DFT results

transition-state theory on HSE06-D3(BJ)//r2SCAN+rVV10 gives the reaction Cl* + SiH3Cl → H* + SiH2Cl2 on Si(100)-2×1:Cl, with a single Cl on every dimer atom (at a gas pressure of 10 Pa, in a 1.18 nm² simulation cell) (remark: not checked against measurements) a log10 of the rate constant of desorption of the gaseous product in s⁻¹ (250 °C) of 13.0.
r2SCAN-D4//PBE0-D3(BJ) predicts that the gas-phase reaction Sn(NEtMe)4 → Sn(NHMe)(NEtMe)3 + C2H4 (remark: not checked against measurements) has a reaction enthalpy at 298 K of 85.3 kJ/mol.
r2SCAN on HSE06 geometries predicts that N on O's site next to N on O's site in alpha-Al2O3 (R-3c) (charge +2, spin 1, about C1 symmetry, nucleus: N with 1 N at 1.28 Å and 3 Al at 2.01 to 2.12 Å, part of the defect, 1.28 Å from the atom with the most spin) (remark: in a test radical the isotropic part was over 25% off the all-electron value) has an isotropic ¹⁴N hyperfine coupling a of 18.1 MHz and an axial ¹⁴N hyperfine coupling b (A∥ = a + 2b) of -11.0 MHz.
r2SCAN+rVV10//rev-vdW-DF2 gives the reaction CH3CH2CH2CH2* → CH3CH2CH2CH* + H* on Al-terminated RuAl(100) (remark: not checked against measurements) a reaction energy (each species adsorbed separately) of 1.07 eV.
transition-state theory on r2SCAN+rVV10 gives the reaction MoCl5 → MoCl4* + Cl* at a full inhibitor layer of aniline (bound by aniline → C6H6N* + ½ H2; 2.6 per nm²) on bare Mo(110) surface (at a gas pressure of 10 Pa, in a 1.54 nm² simulation cell) (remark: not checked against measurements; each molecule is taken to wait as the bound ion; from a constrained structure, not a true saddle; the adsorbed precursor is ionized, so this holds only at about one per cell; the inhibitors move aside, over an unknown barrier; the top may be a constrained point on the way into the layer; with estimated vibrations) a log10 of the net rate per site in s⁻¹, ignoring competing reactions (250 °C) of -11.9, a log10 of the net rate per site in s⁻¹, ignoring competing reactions (400 °C) of -6.6 and a log10 of the net rate per site in s⁻¹, ignoring competing reactions (550 °C) of -3.7.
HSE06 hybrid DFT predicts that oxygen vacancy in amorphous In–Ga–Zn–O (In:Ga:Zn = 1:1:4) (mean across sites) (remark: a learned potential made the glass; probably too shallow; leaves out levels buried in the valence band, so may be too shallow; some of its traps are shallow in r2SCAN, and may ionise in a larger cell) has a filled Kohn-Sham defect level relative to the conduction band minimum (charge 0) of -1.41 eV.
scalar-relativistic r2SCAN gives a pair of neutral P and Ti atoms in vacuum (lowest electronic state found, unrestricted calculation) (remark: spin-contaminated, so the true ground state's may differ) a net number of unpaired spins (0.6 Å apart) of 1, a net number of unpaired spins (0.8 Å apart) of 1 and a net number of unpaired spins (1.2 Å apart) of 1.
r2SCAN meta-GGA predicts that rock salt AlN with Zn on 16.7% of the cation sites and Si on 16.7% of the cation sites (stress-free, one quasi-random Al32Zn8Si8N48 cell) (remark: the same calculation in r2SCAN+rVV10 missed its lab check) has an energy relative to the wurtzite phase of 529.2 meV per formula unit.
a collision-limit estimate on CCSD(T)//PBE0-D3(BJ) gives the gas-phase reaction BMe3(NH2Me) → BMe3 + MeNH2 (remark: not checked against measurements) a log10 of an upper bound on the high-pressure rate constant in s⁻¹ (200 °C) of 10.7, a log10 of an upper bound on the high-pressure rate constant in s⁻¹ (300 °C) of 12.1 and a log10 of an upper bound on the high-pressure rate constant in s⁻¹ (400 °C) of 13.1.
LAK ΔSCF on r2SCAN geometries predicts that an In atom (neighbours O at 2.12, 2.14, 2.15, 2.18 and 2.18 Å; nearest metal In at 3.18 Å; 2.69 Å from the defect) at interstitial H (charge +1; as a hydroxyl; nearest metals In at 2.7 Å, In at 2.7 Å, In at 2.8 Å, In at 3.1 Å and In at 3.3 Å) in In<sub>2</sub>O<sub>3</sub> with an amorphous structure (remark: not checked against measurements; a learned potential made the glass; includes a lasting rearrangement of the glass; without the cell's charged background, about 0.2 eV higher per unit of positive charge) has a core-level In 3d binding-energy shift (relative to its element's mean in the defect-free film) of 0.61 eV.
r2SCAN+rVV10 predicts that bare Al(110) following chlorine adsorption, 4.4 × 10¹⁴ cm⁻² Cl added (in-plane supercell area: 0.90 nm2) (remark: from a provisional projection) has a mean Cl-Al ICOHP (added Cl bonded to 2 Al) of -4.01 eV and a mean Cl-Al bond order ICOBI (added Cl bonded to 2 Al) of 0.50.
rev-vdW-DF2 predicts that Zr(CH2)(CH3)Cp2 adsorbed on Si-terminated ZrSi2(021) (axes c < a < b) has a shortest bond from adsorbate C to surface Si of 1.90 Å, a shortest bond from adsorbate C to surface Zr of 2.53 Å, a longest Zr-C bond length within the adsorbate of 2.56 Å and a longest C-C bond length within the adsorbate of 1.43 Å.
rev-vdW-DF2 predicts that the CH<sub>2</sub>CHCCH adsorbate on the mixed molybdenum/nitrogen termination of beta-Mo<sub>2</sub>N(001) (remark: the program warned about an electronic state) has a shortest bond from adsorbate C to surface Mo of 2.12 Å, a longest C-H bond length within the adsorbate of 1.11 Å and a longest C-C bond length within the adsorbate of 1.45 Å.
r2SCAN meta-GGA predicts that the carbon interstitial in zincblende SiGe (an ordered alloy, charge +1, C2v symmetry, local vibrational mode: the 2nd highest of 4, mainly a stretch of Ge-C) has an isotope shift of the harmonic wavenumber (¹³C in place of ¹²C at the defect's C) of -25.0 cm-1.
scalar-relativistic r2SCAN gives a pair of neutral Cu and As atoms in vacuum (lowest electronic state found, interaction energy divided by the bare nuclear Coulomb repulsion) (remark: not checked against measurements) a screening function (1.2 Å apart) of 0.00311, a screening function (1.3 Å apart) of 0.00201, a screening function (1.4 Å apart) of 0.00125, a screening function (1.5 Å apart) of 0.000717, a screening function (1.6 Å apart) of 0.000339 and a screening function (1.8 Å apart) of -0.000109.
RPBE//rev-vdW-DF2 gives the reaction 3 Ni(acac)2(g) + AlCl3(g) + 9/2 H2(g) → Ni3Al(s) + 6 CH3CCC(CH3)O(g) + 3 HCl(g) + 6 H2O(g) (acac: acetylacetonate) (remark: this method missed its lab check, putting depositions too far uphill) an electronic reaction energy of 9.97 eV, a reaction free energy with each gas at 1 bar (200 °C) of 3.10 eV, a reaction free energy with each gas at 1 bar (300 °C) of 1.68 eV and a reaction free energy with each gas at 1 bar (400 °C) of 0.28 eV.
HSE06-D3//r2SCAN+rVV10 predicts that H<sub>2</sub>O on Cl- and NH-terminated β-Si<sub>3</sub>N<sub>4</sub>(0001) (6.0 and 6.0 per nm², respectively) (coverage 0.67 per nm², reacted: split into OH (on Si) and HCl (with Cl from the surface, unbound), 1 O-H bond opened) (remark: not checked against measurements; other products may be lower) has a reactive adsorption energy from the gas (negative if exothermic) of -0.44 eV.
HISS predicts that an O vacancy with added Cl near the interface of orthorhombic Hf0.5Zr0.5O2(100) on amorphous SiO2 (at a depth of 0.7 Å in orthorhombic Hf<sub>0.5</sub>Zr<sub>0.5</sub>O<sub>2</sub>, measured from interface 1) (remark: one site in one model; not checked against measurements) has a binding energy (positive if bound) relative to a free Cl atom (charge +1 before and after) of 3.20 eV, a binding energy (positive if bound) relative to a free Cl atom (charge 0 before and after) of 2.85 eV, a binding energy (positive if bound) relative to a free Cl atom (Fermi level at the VBM of orthorhombic Hf0.5Zr0.5O2) of -1.85 eV, a binding energy (positive if bound) relative to a free Cl atom (Fermi level at mid-gap of orthorhombic Hf0.5Zr0.5O2) of 1.38 eV and a binding energy (positive if bound) relative to a free Cl atom (Fermi level at the CBM of orthorhombic Hf0.5Zr0.5O2) of 3.01 eV.
HSE06-D3(BJ)//r2SCAN+rVV10 with a ωB97M-V cluster correction predicts that the etch step (*O)3Si(OCH3) + HF(g) → (*O)3SiF + CH3OH(g) (HF replacing OCH3) on α-cristobalite SiO<sub>2</sub>(101) surface with 4.9 single silanols/nm² (lateral cell size: 1.63 nm²) (remark: not checked against measurements) has an adsorption energy before reaction (negative if bound) of -0.68 eV, a reaction energy (from the separated reactants to the separated products) of -0.25 eV, a reaction energy (from the separated reactants to the adsorbed products, before desorption) of -0.86 eV and a desorption energy of the gaseous product of 0.61 eV.
r2SCAN+rVV10 predicts that the ligand transfer Cl* + CH3COOH → CH3COO* + HCl, which hands CH3COO to a top Hf atom (originally bonded to 4 O and 3 Cl) on chlorinated monoclinic HfO2(-111), with 9.2 Cl per nm² (1.31 nm² cell) (remark: a far lower form of the product probably exists; includes the strain of a crowded layer; the product has a lower form) has a zero-point correction to the reaction energy (from the separated reactants to the separated products) of -0.13 eV.
scalar-relativistic MP2 gives an isolated pair of neutral Co and Sb atoms (lowest electronic state found, relative to the separate atoms) (remark: not checked against measurements) an interaction energy (2.2 Å apart) of -1.335 eV.
r2SCAN-D4//ωB97X-D3(BJ) gives the gas-phase protolysis WH2Cp2 + HCOOH → WH2(HCOO)Cp + CpH (remark: the same calculation in ωB97M-V missed its lab check on activation energies; the saddle lies below the separated products) an activation enthalpy at 298 K (from separated reactants, singlet path) of 114.0 kJ/mol.
a collision-limit estimate on PBE0-D3(BJ) predicts that the gas-phase reaction Te(NHtBu)2 → Te(NHtBu) + NHtBu (remark: not checked against measurements) has a log10 of an upper bound on the high-pressure rate constant in s⁻¹ (200 °C) of -0.9, a log10 of an upper bound on the high-pressure rate constant in s⁻¹ (300 °C) of 2.9 and a log10 of an upper bound on the high-pressure rate constant in s⁻¹ (400 °C) of 5.6.
RPBE on r2SCAN geometries predicts that Fe on Ti's site in TiAl3 (I4/mmm) (remark: not checked against measurements) has a solution energy (against bulk Fe and bulk Ti) of 1.18 eV.